| Compound | System | Theory | Remark | Atoms-in-molecules (AIM) charge on F with the core vacancy present and its charge counted [e] | Bader electron gain ΔN of the adsorbate in response to core ionization (overestimates the transferred charge) |
|---|---|---|---|---|---|
| aminated monoclinic HfO2(001) (bridging NH2: 3.8 nm⁻², bridging OH: 3.8 nm⁻²) | F atom (in F2N; bonded to N; F-N 1.39 Å) of reacted NF3 (split into F2N (on N) and F (on Hf)), coverage 0.95 per nm² | r2SCAN on r2SCAN+rVV10 geometries | the surface is metastable, as it has a lower form; other products may be lower; less sure, as electrons probably drifted into a level that the hole pulls down | 0.19 | 0.33 |